Simulation summary

[r2SCAN+rVV10] α-cristobalite SiO₂(101) slab bearing 4.9 single silanols (≡Si-OH) per square nanometer of surface, band of the Si-O stretch of OH bonded to Si (mixed with the motion of the slab's own bonds; the higher in wavenumber of 2 such; one mode per cell) at the reacting site after the step Mg-O-H* + HfCl4 → Mg-O-HfCl3* + HCl (earlier: MgCp2 binds at O-H and loses Cp as CpH, then H2O replaces the grafted group's Cp with OH, releasing CpH), simulation cell of 1.6 nm² (remark: such values missed their lab check in r2SCAN+rVV10; the product may have lower forms): ν̃_harm = 985 cm^-1, harmonic band position after H → D exchange = 959 cm^-1